Simulation summary

CO adsorbed on O-precovered Mo(110) with 10.7 O atoms per nm², simulation cell of 1.12 nm² in the surface plane / rev-vdW-DF2 (remark: the layer has a lower arrangement that the search missed) / net Bader charge on the adsorbate: -0.33 e / work function change on adsorption: 0.28 eV / highest harmonic wavenumber of the adsorbate: 1951 cm-1
chd adsorbed on Ru(0001) precovered with 2.9 tmm per nm², 1.02 nm² cell, chd: 1,3-cyclohexadiene, tmm: trimethylenemethane / rev-vdW-DF2 / net Bader charge on the adsorbate: 0.01 e / work function change on adsorption: -0.04 eV / highest harmonic wavenumber of the adsorbate: 3085 cm-1
Ir(acac)(CO)2 adsorbed on Ir(111) precovered with 3.7 NH per nm², 1.61 nm² cell, acac: acetylacetonate / rev-vdW-DF2 (remark: the layer rearranges into a higher form than its reference, and a lower one may exist; the search may have missed a lower arrangement of the layer) / net Bader charge on the adsorbate: -0.35 e / work function change on adsorption: -0.05 eV / highest harmonic wavenumber of the adsorbate: 3100 cm-1
CO2 adsorbed on Rh(111) precovered with 9.9 O per nm², 1.01 nm² cell / rev-vdW-DF2 (remark: the search may have missed a lower arrangement of the layer) / net Bader charge on the adsorbate: -0.01 e / work function change on adsorption: -0.05 eV / highest harmonic wavenumber of the adsorbate: 2333 cm-1